Calculated properties

SrRhGa3 (100) in No. 107, thickness t = 8.7 Å by hybrid DFT (HSE06) → DOS near EF (about ±0.2 eV) 0.464 states/eV per atom
TaNbCo4Ga2 in No. 123 by DFT (PBEsol) → DOS near EF (about ±0.4 eV) 0.542 states/eV per atom, degree of spin polarisation around EF -0.64 %, maximum site-projected spin moment 0.973 Bohr magnetons, E_MAE (easy axis > 0) 0.016 meV atom⁻¹, E_MCA/V (easy axis positive) 0.199 MJ/m³, orbital moment of the most magnetic element 0.045 Bohr magnetons
Sr2Pt4Ga3Bi in C222, neutral Sr vacancy, 30-atom cell by hybrid DFT (HSE06) → DOS near EF (about ±0.4 eV) 0.378 states/eV per atom
BaPtGa2 in No. 166 by DFT (PBEsol) → elastic stiffness coefficient c13 33.70 GPa, elastic stiffness coefficient c33 87.88 GPa, elastic stiffness coefficient c44 24.17 GPa, Poisson's ratio (Voigt–Reuss–Hill average) 0.313, longitudinal acoustic velocity (polycrystalline average) 3.549 km s⁻¹, transverse sound velocity vt of the polycrystalline aggregate 1.850 km s⁻¹